Simulation summary

| compound | symmetry | system | method | remark | threshold defect concentration (10% decrease in lattice thermal conductivity κ_lat, 300 K) [cm⁻³] | threshold defect concentration (50% decrease in lattice thermal conductivity κ_lat, 300 K) [cm⁻³] |
|---|---|---|---|---|---|---|
| 3C-SiC | F-43m | Pd on Si's site, charge +2, no free-carrier scattering | HSE06 (partly with r²SCAN force constants) + T-matrix and Boltzmann transport | the same calculation in r2SCAN missed its lab check on dopants that give free carriers; the defect's scattering is probably a little low; may not be converged in the phonon mesh; from a small supercell, whose images affect the defect strongly | 1.8e+18 | 4.9e+19 |
| c-BN | - | Si at the N position, charge state +2, 3 unpaired electrons, free-carrier scattering neglected | HSE06 (partly with r²SCAN force constants) + T-matrix and Boltzmann transport | the same calculation in r2SCAN missed its lab check on dopants that give free carriers; the defect's scattering is probably a little low; leaves out scattering by the defect's spin or reorientation; from a small supercell, whose images affect the defect strongly | 4.7e+18 | 9.1e+19 |